Calculated properties

PBEsol gives β1-NiZn (space group #123) an enthalpy of formation of -0.3 eV per atom.
MACE-MPA-0 (machine-learned potential) gives orthorhombic ScBiO2Se (space group #63) an enthalpy of formation of -2.0 eV per atom.